DFT results

amorphous InGaZnO4 of low density (4.75 g/cm³), metal atom (of those within 4 Å) whose 1s level changes most at interstitial H (charge +1) by HSE06 on r2SCAN geometries (remark: such values missed their lab check, which had only other elements; a learned potential made the glass; some sites include a lasting rearrangement of the glass) => 11-site mean of the magnitude of C_Q = eQV_zz/h for In-115 where the atom in question is In 290 MHz, ¹¹⁵In quadrupole coupling e²qQ/h (C_Q), smallest magnitude among 11 sites occupied by In 181 MHz, highest absolute value of C_Q(¹¹⁵In) across 11 sites occupied by indium 386 MHz, standard deviation (1σ) of the magnitude of the ¹¹⁵In quadrupolar coupling constant C_Q over 11 In sites 65 MHz, mean magnitude of the ¹¹⁵In quadrupolar coupling constant C_Q over the 7 sites coordinated by 5 O 301 MHz, mean magnitude of the ¹¹⁵In quadrupolar coupling constant C_Q over the 3 sites coordinated by 6 O 249 MHz